First-principles data

HfS<sub>2</sub> (hafnium disulfide) (P-6m2) by rev-vdW-DF2 => median of the optical transition energies 4.396 eV
HgZn<sub>5</sub>S<sub>5</sub>Se (P3m1), uniaxially strained by -2.4% along [0001] by PBEsol => median of the optical transition energies 5.640 eV, elastic strain energy 4.523 meV/atom, tension-positive uniaxial stress -2.726 GPa
BeCu<sub>2</sub>F<sub>4</sub> (I-42m) by PBEsol => median of the optical transition energies 5.304 eV
MgCdSe2 (Amm2) by SOGGA => median of the optical transition energies 5.291 eV
alpha-quartz silica (P3<sub>2</sub>21), sheared by +3.6% between the [11-20] and [0001] axes by LAK => median of the optical transition energies 14.54 eV, elastic strain energy 3.074 meV/atom, shear stress 2.183 GPa
BaZnO<sub>2</sub> (barium zincate) (P4/nmm) by HSE06+BSE => median of the optical transition energies 7.762 eV
HBr<sub>3</sub> (P2<sub>1</sub>/m) by HSE06+BSE => median of the optical transition energies 6.777 eV
MgTe (magnesium telluride) (P4<sub>2</sub>/mnm) by TASK => median of the optical transition energies 7.214 eV
Pb<sub>2</sub>HfSnO<sub>6</sub> (P4/mmm) by TASK => median of the optical transition energies 7.842 eV
WO<sub>3</sub> (tungsten trioxide) (P6<sub>3</sub>22), in the TeO<sub>3</sub> lattice by PBEsol => median of the optical transition energies 4.077 eV
orthorhombic CaZrO3 (Pnma), -0.8% uniaxial strain along [010] by r2SCAN => median of the optical transition energies 8.789 eV, elastic strain energy 0.759 meV/atom, tension-positive uniaxial stress -2.092 GPa
SrGa2PtO6 (R-3) by LAK => median of the optical transition energies 7.688 eV
Sc<sub>4</sub>P<sub>2</sub>SbAsO<sub>16</sub> (Immm), uniaxially strained by +2.4% along [010] by MS1 => median of the optical transition energies 9.112 eV
HfOI<sub>2</sub> (R3m) by r2SCAN+rVV10 => median of the optical transition energies 5.447 eV
CaGeS2 (Fd-3m) by r2SCAN => median of the optical transition energies 4.724 eV
triclinic strontium magnesium molybdate by MS-PBEl => median of the optical transition energies 7.602 eV
Ta2WO8 (P1), on the lattice of V2WO8 by r2SCAN => median of the optical transition energies 6.968 eV
SnTiO3 (R-3c) by optB88-vdW => median of the optical transition energies 4.427 eV
Ni2In-type CaH2 (P63/mmc), started as Cmcm by r2SCAN+D3(BJ) => median of the optical transition energies 5.802 eV, E − E(P63/mmc) 0.00 meV/atom
KCN (potassium cyanide) (Cc), pressure: 2 GPa by HSE06+BSE => median of the optical transition energies 10.00 eV
Ag<sub>2</sub>HfSeO<sub>6</sub> (R3), in the Ag<sub>2</sub>HfTeO<sub>6</sub> lattice by r2SCAN => median of the optical transition energies 6.694 eV
MgCu<sub>2</sub>F<sub>8</sub> (I422) by PBEsol => median of the optical transition energies 3.500 eV, directionally averaged hole effective mass (harmonic mean) 3.951 mₑ
Xe (Fm-3m) by rVV10 => median of the optical transition energies 9.495 eV
Sr3PbTi2O9 (P-3m1) by PBEsol => median of the optical transition energies 6.260 eV, directionally averaged hole effective mass (harmonic mean) 1.128 mₑ